PBEsol ΔSCF on r2SCAN+rVV10 geometries predicts that a surface Zr atom (bonded to 6 O, and to O of the adsorbate; 1.6 Å below the adsorbate-free surface's top heavy atom; one of 2 alike) beside intact adsorbed HCOOH on hydroxylated (-111) surface of monoclinic ZrO₂ with 4.5 bridging OH groups per nm² (θ = 0.75 nm⁻²) (remark: its lab check passed, but had no case like this; its calibration, in a metal, may not carry over; at best metastable, as a reacted form is lower; a bond of the surface opens; less sure for a transition metal in a compound) has a Zr 3d5/2 binding energy (referenced to the vacuum level of the adsorbate-free surface, calibrated to one measured line) of 185.99 eV.